First-principles data

NbRb3Po2Se2 (Fmm2) | r²SCAN+rVV10 | calculated energy gap: 1.42 eV